Calculated properties

compound & system & theory & remark & result \\
\hline
Pca2_1 Hf0.5Zr0.5O2 (011) slab in vacuum (8 cation layers) & 1 × (H⁺ attached to the negative side, F⁻ to the positive side) per 37 Å² cell, Hf and Zr occupying alternate planes, polar along c & r2SCAN+rVV10 & not checked against measurements & E_surf (mean of both faces, relative to the crystal and free HF at 0 K) 1.27 J/m²; energy measured from the monoclinic (P21/c) bulk and a reservoir of free HF at 0 K 410.1 meV per cation; E_rel of the parent crystal (reference: bulk monoclinic P21/c) 38.7 meV per cation \\
freestanding (010)-oriented monoclinic ZrO2 (P21/c) thin film with a thickness of 6 cation layers & surface loading of 2 HF for every 27 Å² of each face & r2SCAN on r2SCAN+rVV10 geometries & not checked against measurements & E_surf (mean of both faces, relative to the crystal and free HF at 0 K) -0.93 J/m²; energy measured from the monoclinic (P21/c) bulk and a reservoir of free HF at 0 K -258.6 meV per cation; average adsorption energy E_ads per HF molecule, referenced to the clean slab (negative if favourable) -1.937 eV \\
freestanding (-111)-oriented monoclinic HfO2 (P21/c) thin film with a thickness of 5 cation layers & F substituted for O at 2 F per O, 1 O replaced per 44 Å² on each face & r2SCAN+rVV10 & not checked against measurements & E_surf (mean of both faces, relative to the crystal and free HF and H2O at 0 K) 0.55 J/m²; excess energy over the bulk monoclinic (P21/c) polymorph and free HF and H2O molecules at 0 K 148.2 meV per cation; formation energy of the F-substituted slab from the clean slab and HF with loss of H2O, per O replaced by 2 F (negative if favourable) -2.609 eV; abs. face-to-face vacuum-level offset 0.00 eV; ionisation energy change ΔIE from the bare film (bulk band-edge reference, two-face average) 0.12 eV \\